Calculated properties

Within r²SCAN, P63mc 4H-SiC with 6.25% V occupancy of the Si sublattice (3.0×10²¹ cm⁻³) (periodic array of neutral dopants, site beside 4 C (quasi-cubic), at the undoped r2SCAN lattice, no spin-orbit coupling) (remark: not checked against measurements) is found to have a host-core-aligned shift of the valence band maximum (VBM) with doping of -0.142 eV, a remaining spectral weight at the top of the valence band of 83 %, a vanadium character of the valence band edge of 1.1 %, a valence band edge spin splitting (minority minus majority) of 0.003 eV, a host-core-aligned shift of the conduction band minimum (CBM) with doping of -0.044 eV and a spectral weight PKm(k) of the conduction band edge state of 80 %. A Fe(i) center in YAG (Y3Al5O12) (Ia-3d) was studied in HSE06 (remark: a lower state may be missing; this method missed its lab check on levels), where its zero-phonon line for electron capture in charge state +3 equals 4.36 eV, its lattice relaxation energy for electron capture by the +3 charge state equals 1.19 eV, its mean energy of the phonons coupled to electron capture by a center of charge +3 equals 78 meV, its lower limit of the Huang-Rhys parameter for electron capture at q = +3 equals 15.3, its classical NMP barrier (e⁻ capture, initial charge state +3) equals 2.11 eV and its emission peak energy for radiative electron capture in charge state +3 equals 3.17 eV. the aqueous oxidation of the Si-Si bond of SiH2(SiH3)-SiH3 (a silicon cluster model) by H2O2 with H3O⁺ (3 extra waters included explicitly, relative to the preassociated etchant at 1 M, single-step oxidation path) was studied in ωB97M-V/SMD//B3LYP-D4 (remark: this method missed its lab check), where its ΔE‡_elec(gas) contribution to ΔG‡ (25 °C) equals 112.5 kJ/mol, its ΔΔG‡_solv (continuum model, 25 °C) equals -33.8 kJ/mol, its ΔZPE term of the free-energy barrier ΔG‡ at 25 °C equals 0.7 kJ/mol, its thermal enthalpy component of the free energy barrier at 25 °C equals -0.5 kJ/mol and its −TΔS contribution to ΔG‡ at 25 °C equals 50.1 kJ/mol. Within LDA on r²SCAN+rVV10 geometries, a wurtzite AlN(0001) capacitor with short-circuited Pt(111) electrodes (8 cation planes thick, fcc Pt strained to fit the film, abrupt single-domain model, with 1/3 H added for each outermost cation at its top interface) (remark: not checked against measurements; an electrode reconstructed; such voltages were far off in lab checks, mostly with the wrong sign) is found to have a built-in potential Vbi (n-type Schottky barrier at the top electrode minus that at the bottom, at D = 0) of -0.10 V. Within r²SCAN, a Ni(Ti) center in rutile (TiO2) (spin state with total moment 0 μB for defect charge 0 and 1 μB for defect charge -1) (remark: the same atoms are lower as another defect; the spin is unsure; a lower electronic state was found; depends on the cell's size; such values missed their lab check) is found to have a ΔE_rel at q = 0, initial geometry q = -1 of 0.81 eV, a HR factor, q = 0, starting at the q = -1 geometry of 20, an effective vibrational quantum ħΩ at charge 0 along the generalized coordinate Q between charge states 0 and -1 of 32 meV, a ΔE_rel at q = -1, initial geometry q = 0 of 0.85 eV, a HR factor, q = -1, starting at the q = 0 geometry of 20 and an effective vibrational quantum ħΩ at charge -1 along the generalized coordinate Q between charge states 0 and -1 of 34 meV. Within r²SCAN on HSE06 geometries, N on P's site next to a vacancy of P in zinc-blende GaP (F-43m) (charge 0, spin 1/2, about C1 symmetry, nucleus: N with 4 Ga at 2.03 to 2.06 Å, part of the defect, 2.06 Å from the atom with the most spin) (remark: this charge is never the stable one) is found to have a CQ(¹⁴N) of -0.41 MHz and a Voronoi atomic spin population ρ of 0.078 electrons. A Be(Si) center in 3C-SiC (3C polytype, charge 0, spin 1, about C2v symmetry) was studied in r²SCAN on HSE06 geometries (remark: such values missed their lab check; not corrected for spin contamination), where its ZFS parameter D (spin-spin only) equals 1805 MHz and its magnitude of the zero-field splitting parameter E (spin-spin contribution only) equals 490 MHz. An O atom (bonded to 3 Ga at 1.82 to 2.02 Å) in amorphous In-Ga-O with In:Ga = 1:2 (sample 3, generated by quenching, no defect introduced) was studied in LAK on r²SCAN geometries (remark: such values missed their lab check; a learned potential made the glass), where its ¹⁷O QCC (C_Q) equals 4.60 MHz. Within RPBE//rev-vdW-DF2, the reaction CH3C* → CH3* + C* on Co/Si-terminated CoSi2(110) (remark: not checked against measurements) is found to have a ΔEr (each adsorbed species calculated separately) of 0.82 eV. Within r²SCAN+rVV10//rev-vdW-DF2, I(ads) on Ru(0001) precovered by 1,3-cyclohexadiene at 1.9 molecules per nm² (1.59 nm² cell, chd: 1,3-cyclohexadiene) (remark: the same calculation in rev-vdW-DF2 missed its lab check on clean surfaces) is found to have a surface binding energy of the adsorbate, Eb (negative if bound) of -3.63 eV. Within HSE06 on r²SCAN+rVV10 geometries, Ba,W:HfO2, orthorhombic Pbcn, 3.12% Ba + 3.12% W on cation sites (unstressed, disorder represented by a single Hf30BaWO64 quasirandom cell) (remark: not checked against measurements) is found to have a theoretical bandgap (counting any defect levels) of 4.29 eV. Within PBE0-D3(BJ)/SMD//B3LYP-D4, the aqueous cleavage of the Si-O bond of Si-OH at a corner of the cube Si8O12, whose other corners bear H (a cluster model of SiO2) by HF2⁻ (with 3 extra explicit water molecules and 1 M etchant, via an associative route) (remark: this method missed its lab check) is found to have a ΔG‡ at 25 °C (maximum rise in G from the reactants or any prior minimum) of 62.6 kJ/mol and a log₁₀(k_TST/s⁻¹) per bond (25 °C, [etchant] = 1 M) of 1.8. Within PBEsol, CuI (F-43m) (in tension along [110], other stresses relaxed) (remark: the same calculation in r2SCAN missed its lab check; in r2SCAN an instability sets in before the peak) is found to have an ideal tensile strength (first maximum of the true stress) of 5.64 GPa. Within r²SCAN + T-matrix and Boltzmann transport, a S(Ge) center in zinc-blende GeSi (ordered host, defect in charge state 0) (remark: this method missed its lab check; rough, as its electronic state depends on the k-points; the real, disordered material conducts heat much less well; rough, as a distortion around the defect is nearly unstable; sensitive to a small gap between the defect's levels) is found to have a lattice thermal conductivity κL (300 K, 1e17 defects/cm³) of 123 W/(m·K), a κL at 300 K with 1 × 10¹⁸ defects/cm³ of 101 W/(m·K), a lattice thermal conductivity at 300 K for a defect concentration of 1 × 10¹⁹ cm⁻³ of 60.9 W/(m·K) and a 300 K lattice thermal conductivity at a defect density of 1E20 cm-3 of 23.1 W/(m·K). the Si–H bond-breaking reaction of silicon with HF in aqueous media (cluster model: Si(SiH3)3–H) (with 2 extra explicit water molecules and 1 M etchant, via an associative route) was studied in DLPNO-CCSD(T)/CBS//B3LYP-D4 plus ωB97M-V/SMD solvation (remark: this method missed its lab check), where its ΔG‡ at 25 °C (maximum rise in G from the reactants or any prior minimum) equals 150.0 kJ/mol and its log₁₀(k_TST/s⁻¹) per bond (25 °C, [etchant] = 1 M) equals -13.5. Within HSE06, oxygen vacancy (V_O) in the vicinity of the HfO2/Ge(001) interface (1.1 Å into the amorphous HfO2 from interface 2, the lower (001) face of Ge against HfO2, at a site bonded to 1 Ge + 1 Hf) (remark: one site in one model) is found to have a total spin magnetization in charge state 0 of 0.00 μB and a shortest distance between neighbouring atoms across the vacancy, Ge-Hf, charge state 0 of 3.08 Å. Within r²SCAN, a Cl(i) center in Nb4N3 (I4/mmm) (in equilibrium with Cl2 at 1 bar, compound phases excluded) (remark: not checked against measurements) is found to have a log10 of the equilibrium concentration of dissolved Cl in atoms per host atom at 100 °C of -39.8, a log10 of the equilibrium concentration of dissolved Cl in atoms per host atom at 400 °C of -24.5 and a log10 of the equilibrium concentration of dissolved Cl in atoms per host atom at 800 °C of -17.4. An ordered monolayer of the thiol C6HF5S (R-SH → RS* + H*, R = pentafluorophenyl, H* on a surface anion) on bare (001) surface of the monoclinic polymorph of WO3 (molecular coverage 3.69 nm⁻², 2 per periodic cell) was studied in r²SCAN+rVV10 on rev-vdW-DF2 geometries (remark: this kind of calculation missed its lab check; such changes were mostly too negative; protons moved, so the layer isn't quite the equation's product), where its WF shift vs. uncoated substrate (flat-band vacuum-level step) equals -0.24 eV. the surface reaction H2O(ads) → OH(ads) + H(ads) on Mo(110) precovered with 2.3 ethylcyclopentadienyl groups per nm² (surface cell area 1.75 nm²) was studied in r²SCAN+rVV10//rev-vdW-DF2 (remark: not checked against measurements), where its ΔEr (each adsorbed species calculated separately) equals -1.72 eV. Within LAK on r²SCAN geometries, an O atom (bonded to 2 Ga and 1 Zn; 3.34 Å from the defect) at interstitial H (charge -1; as H on metal; nearest metals Ga at 1.6 Å, Zn at 2.1 Å, Zn at 2.8 Å, Ga at 2.9 Å and Zn at 3.5 Å) in amorphous Ga-Zn-O with Ga:Zn = 2:1 (remark: such values missed their lab check; a learned potential made the glass; usually not the lowest form at this charge; includes a lasting rearrangement of the glass) is found to have a ¹⁷O QCC (C_Q) of 3.15 MHz. Within ωB97X-D3(BJ), gaseous Ru(vtms)(CO)3⁻ (doublet, rearranged, anion of: tricarbonyl(vinyltrimethylsilane)ruthenium) is found to have a zero-point vibrational energy (ZPVE) of 4.869 eV. Within PBEsol, an adsorbed Ag monomer on Pt(111) stretched biaxially by 1.5% is found to have a d_min(adatom–Pt) at the lowest-energy adsorption site of 2.68 Å, an adatom height at the lowest-energy site, relative to the outermost atom of the clean surface of 2.08 Å, a Bader partial charge at the energetically preferred site of 0.27 e, an abs(ms) of the adatom from Hirshfeld partitioning, lowest-energy adsorption site of 0.00 μB and a ΔE_hcp-fcc of 0.055 eV. Within r²SCAN on r²SCAN+rVV10 geometries, an N atom (bonded to 2 C and Ta; N-C 1.45 to 1.46 Å, N-Ta 2.05 Å) of intact adsorbed Ta(NMe2)5 on bare (010) surface of NiSi (space group Pnma, b < a and b < c) (surface concentration Γ = 0.44 nm⁻²) (remark: the thin slab distorts; the surface is metastable, as it has a lower form; at best metastable, as a reacted form is lower) is found to have a N Bader charge (ground state) of -1.23 e. A C atom (bonded to 3 H and C; one of 2 alike) of intact adsorbed HNEt2 on OH-terminated amorphous HfO2 (6.7 OH nm⁻²) (surface concentration Γ = 0.84 nm⁻²) was studied in HSE06 ΔSCF on r²SCAN+rVV10 geometries (remark: not checked against measurements; one small patch, and a learned potential made the glass), where its core-level C 1s binding-energy shift (relative to C bonded to 3 H and C in gaseous HNEt2) equals -0.86 eV.